α-aluminum(III) oxide (R-3c, no. 167), point defect Ta_{Al}, M_tot = 3 μ_B at q = -1, M_tot = 2 μ_B at q = -2
functional: r2SCAN
remark: one vibration describes it poorly; from an extrapolated curve; such values missed their lab check
Huang–Rhys factor on the q = -2 potential energy surface, starting from the q = -1 structure: 52

amorphous In-Zn oxide (In:Zn = 5:1), In atom (bonded to 5 O; to 6 O without the defect; 1.88 Å from the defect) at an O vacancy (charge 0; the missing O was bonded to 3 In; nearest metals In at 1.8 Å, In at 1.9 Å, In at 2.2 Å, Zn at 3.4 Å and Zn at 3.5 Å)
functional: r2SCAN
remark: not checked against measurements; a learned potential made the glass; it may ionize in a larger cell; includes a lasting rearrangement of the glass; with the core hole its sign may differ
initial-state chemical shift of the In 1s binding energy from its mean in the defect-free film: 0.00 eV
initial-state chemical shift of the In 1s XPS binding energy from the same atom's defect-free value: 0.64 eV